NaCl-type InAs; hybrid DFT (HSE06); theoretical band gap: 0.00 eV [lab value: InAs (cubic, F-43m): band gap = 0.36 eV (300 K)]
tetragonal Ga$_{4}$NAs$_{2}$Sb in I$\bar{4}$2m; PET-OMat-S (machine-learned potential); second-order elastic constant C$_{44}$: 58.40 GPa; Poisson's ratio (Voigt–Reuss–Hill average): 0.242; speed of sound (longitudinal, polycrystalline): 4.832 km s⁻¹; S-wave velocity of the polycrystalline material: 2.820 km s⁻¹; elastic-constant Debye temperature T$_{D}$: 336.6 K
orthorhombic Li$_{4}$Be$_{4}$AsP$_{3}$ in Imm2; DFT (r2SCAN) (remark: without LO-TO splitting); highest Γ-point phonon frequency: 707 cm^-1
monoclinic Ag$_{2}$Pb$_{2}$S$_{3}$ in C2/m, on the lattice of Na2Pb2S3; hybrid DFT (HSE06); lowest zone-center optical phonon frequency (negative if imaginary): -57.10 cm^-1